DFT results

r2SCAN+rVV10 gives cesium cadmium bismuth hydride (Cs₂CdBiH) (P2₁/m, no. 11) a Bi 6p PDOS per atom integrated over occupied states of 4.6, an occupied Bi 6p band center relative to the valence band maximum of -0.73 eV, a H 1s PDOS per atom integrated over occupied states of 1.6 and an occupied H 1s band center relative to the valence band maximum of -3.24 eV.
r²SCAN predicts that Fe(IO₃)₃ (P6₃, no. 173) has a Fe 3d PDOS per atom integrated over occupied states of 5.7, an occupied Fe 3d band center relative to the valence band maximum of -4.10 eV, an I 5p PDOS per atom integrated over occupied states of 2.2, an occupied I 5p band center relative to the valence band maximum of -5.32 eV, an O 2p PDOS per atom integrated over occupied states of 4.9 and an occupied O 2p band center relative to the valence band maximum of -2.70 eV.
r2SCAN+U predicts that lithium magnesium molybdenum fluoride (LiMgMoF₆) (P-31c, no. 163) has a Mo 4d PDOS per atom integrated over occupied states of 3.8, an occupied Mo 4d band center relative to the valence band maximum of -2.27 eV, a F 2p PDOS per atom integrated over occupied states of 5.7 and an occupied F 2p band center relative to the valence band maximum of -4.22 eV.
r²SCAN predicts that Rb₂PdTe₃O₁₂ (R-3m, no. 166) has a Te 5p PDOS per atom integrated over occupied states of 1.3, an occupied Te 5p band center relative to the valence band maximum of -6.22 eV, an O 2p PDOS per atom integrated over occupied states of 5.0 and an occupied O 2p band center relative to the valence band maximum of -2.93 eV.
r2SCAN+rVV10 gives C28H28Br2N2O12 (P-1) a C 2p PDOS per atom integrated over occupied states of 2.6, an occupied C 2p band center relative to the valence band maximum of -4.82 eV, a H 1s PDOS per atom integrated over occupied states of 0.6, an occupied H 1s band center relative to the valence band maximum of -6.12 eV, an O 2p PDOS per atom integrated over occupied states of 4.8 and an occupied O 2p band center relative to the valence band maximum of -3.17 eV.
r2SCAN+rVV10 predicts that USI₃ (Imma, no. 74) has a U 6d PDOS per atom integrated over occupied states of 2.6, a U 5f PDOS per atom integrated over occupied states of 2.8, an occupied U 5f band center relative to the valence band maximum of -0.83 eV, a S 3p PDOS per atom integrated over occupied states of 4.2, an occupied S 3p band center relative to the valence band maximum of -1.95 eV and an I 5p PDOS per atom integrated over occupied states of 5.1.
r²SCAN predicts that cobalt germanide (CoGe₄) (I4/mmm, no. 139) has a Co 3d PDOS per atom integrated over occupied states of 8.0, a Co 3d-band center vs. EF (occupied states) of -2.20 eV, a Ge 4s PDOS per atom integrated over occupied states of 1.4, a Ge 4s-band center vs. EF (occupied states) of -8.86 eV, a Ge 4p PDOS per atom integrated over occupied states of 2.6 and a Ge 4p-band center vs. EF (occupied states) of -4.25 eV.
r²SCAN predicts that Sc2Rh6P (Fm-3m) has a Sc 3d PDOS per atom integrated over occupied states of 1.7, a Sc 3d-band center vs. EF (occupied states) of -2.34 eV, a Rh 4d PDOS per atom integrated over occupied states of 8.3, a Rh 4d-band center vs. EF (occupied states) of -2.71 eV, a P 3p PDOS per atom integrated over occupied states of 3.2 and a P 3p-band center vs. EF (occupied states) of -5.99 eV.
r²SCAN gives barium magnesium iridium oxide (Ba₃MgIrO₆) (R-3c, no. 167) a Ba 5p PDOS per atom integrated over occupied states of 5.8, an occupied Ba 5p band center relative to the valence band maximum of -12.24 eV, an Ir 5d PDOS per atom integrated over occupied states of 6.7, an occupied Ir 5d band center relative to the valence band maximum of -3.47 eV, an O 2p PDOS per atom integrated over occupied states of 5.2 and an occupied O 2p band center relative to the valence band maximum of -3.34 eV.
r²SCAN predicts that scandium gallium germanide (Sc₂GaGe) (P2₁/m, no. 11) has a Sc 3d PDOS per atom integrated over occupied states of 1.8, a Sc 3d-band center vs. EF (occupied states) of -1.58 eV, a Ga 4s PDOS per atom integrated over occupied states of 1.2, a Ga 4s-band center vs. EF (occupied states) of -6.44 eV, a Ga 4p PDOS per atom integrated over occupied states of 2.5 and a Ga 4p-band center vs. EF (occupied states) of -2.48 eV.
r2SCAN+U gives Mn3AsO8 (P63mc) a Mn 3d PDOS per atom integrated over occupied states of 4.8, a Mn 3d-band center vs. EF (occupied states) of -5.20 eV, an As 4s PDOS per atom integrated over occupied states of 0.7, an As 4s-band center vs. EF (occupied states) of -11.19 eV, an As 4p PDOS per atom integrated over occupied states of 1.1 and an As 4p-band center vs. EF (occupied states) of -7.27 eV.
r²SCAN gives RuPtGa₂ intermetallic (P4/mmm, no. 123) a Ga 4p PDOS per atom integrated over occupied states of 2.1 and a Ga 4p-band center vs. EF (occupied states) of -4.84 eV.
r²SCAN gives La₄AuGeN (Cmcm, no. 63) a La 5d PDOS per atom integrated over occupied states of 1.9, a La 5d-band center vs. EF (occupied states) of -1.96 eV, a La 4f PDOS per atom integrated over occupied states of 0.2, a La 4f-band center vs. EF (occupied states) of -1.99 eV, an Au 5d PDOS per atom integrated over occupied states of 9.5 and an Au 5d-band center vs. EF (occupied states) of -4.81 eV.
r²SCAN gives Sr₇ZrSi₆O₂₁ (R-3, no. 148) a Zr 4d PDOS per atom integrated over occupied states of 1.7, an occupied Zr 4d band center relative to the valence band maximum of -3.60 eV, a Si 3p PDOS per atom integrated over occupied states of 0.9, an occupied Si 3p band center relative to the valence band maximum of -3.58 eV, an O 2p PDOS per atom integrated over occupied states of 5.2 and an occupied O 2p band center relative to the valence band maximum of -2.03 eV.
r²SCAN gives Nb3In (P4/mmm) a Nb 4d PDOS per atom integrated over occupied states of 4.2, a Nb 4d-band center vs. EF (occupied states) of -1.82 eV, an In 5s PDOS per atom integrated over occupied states of 1.0, an In 5s-band center vs. EF (occupied states) of -6.62 eV, an In 5p PDOS per atom integrated over occupied states of 2.4 and an In 5p-band center vs. EF (occupied states) of -2.62 eV.
r²SCAN gives CeNH (F-43m, no. 216) a Ce 5d PDOS per atom integrated over occupied states of 2.0, an occupied Ce 5d band center relative to the valence band maximum of -2.34 eV, a Ce 4f PDOS per atom integrated over occupied states of 0.9, an occupied Ce 4f band center relative to the valence band maximum of -0.64 eV, a N 2p PDOS per atom integrated over occupied states of 3.8 and an occupied N 2p band center relative to the valence band maximum of -1.05 eV.
r²SCAN gives Sc5Au2Ga2 (Cmce) a Ga 4p PDOS per atom integrated over occupied states of 2.8 and a Ga 4p-band center vs. EF (occupied states) of -1.94 eV.
r2SCAN+U gives Sr₃Fe₂CmO₈ (Amm2, no. 38) an O 2p PDOS per atom integrated over occupied states of 5.1 and an occupied O 2p band center relative to the valence band maximum of -2.60 eV.
r2SCAN+rVV10 predicts that C₁₇H₁₂I₂N₂O₂ (C2, no. 5) has a C 2p PDOS per atom integrated over occupied states of 2.7, an occupied C 2p band center relative to the valence band maximum of -5.38 eV, a H 1s PDOS per atom integrated over occupied states of 0.7, an occupied H 1s band center relative to the valence band maximum of -6.20 eV, an O 2p PDOS per atom integrated over occupied states of 4.6 and an occupied O 2p band center relative to the valence band maximum of -3.88 eV.
r²SCAN gives scandium nickel arsenide (ScNi₄As₂) (P4₂/mnm, no. 136) a Sc 3d PDOS per atom integrated over occupied states of 2.0, a Sc 3d-band center vs. EF (occupied states) of -2.63 eV, a Ni 3d PDOS per atom integrated over occupied states of 8.9, a Ni 3d-band center vs. EF (occupied states) of -2.08 eV, an As 4s PDOS per atom integrated over occupied states of 1.6 and an As 4s-band center vs. EF (occupied states) of -12.70 eV.
r²SCAN predicts that Ca5Au2Cd (I4/mcm) has an Au 5d PDOS per atom integrated over occupied states of 9.9, an Au 5d-band center vs. EF (occupied states) of -4.92 eV, a Cd 4d PDOS per atom integrated over occupied states of 10 and a Cd 4d-band center vs. EF (occupied states) of -8.89 eV.
r2SCAN+rVV10 gives C10H8Cl2CuN2 (C2/c) a N 2p PDOS per atom integrated over occupied states of 3.4, an occupied N 2p band center relative to the valence band maximum of -5.07 eV, a H 1s PDOS per atom integrated over occupied states of 0.7, an occupied H 1s band center relative to the valence band maximum of -6.26 eV, a Cu 3d PDOS per atom integrated over occupied states of 9.3 and an occupied Cu 3d band center relative to the valence band maximum of -2.16 eV.
r²SCAN predicts that ordered Ba₀.₅Ca₀.₅Mg (P4/mmm, no. 123) has a Ba 5p PDOS per atom integrated over occupied states of 6.0 and a Ba 5p-band center vs. EF (occupied states) of -14.19 eV.
r²SCAN gives Sc₈CoGa₂ intermetallic (C2/m, no. 12) a Ga 4p PDOS per atom integrated over occupied states of 2.9 and a Ga 4p-band center vs. EF (occupied states) of -2.07 eV.